DFT results

Q: What does ωB97M-V/SMD//B3LYP-D4 give for TS2 (aqueous Si–Ge cleavage by NH$_2$O⁻, SiH(GeH$_3$)(OH)-GeH$_3$ cluster model of SiGe) (3 further explicit waters, etchant at 1 mol/L, associative path; at this point: Si-Ge breaks)?
A: The Wiberg bond order between the central Si and the leaving Ge is 0.28, the charge of the central Si in Knizia's intrinsic atomic orbital scheme is 1.15 e and the IAO atomic charge on the departing Ge atom is -0.31 e.

Task: estimate the ωB97M-V/SMD//B3LYP-D4 result for the first intermediate in the aqueous cleavage of the Si-Ge bond of Si(OH)2-Ge on an edge of a ten-atom cage cut from silicon and capped with H, as on a (100) face, with Si elsewhere (a cluster model of SiGe) by OH⁻ (3 further explicit waters, etchant at 1 mol/L, associative path; at this point: adduct).
Answer: Wiberg bond order between the central Si and the leaving Ge 0.61, charge of the central Si in Knizia's intrinsic atomic orbital scheme 1.31 e and IAO atomic charge on the departing Ge atom -0.27 e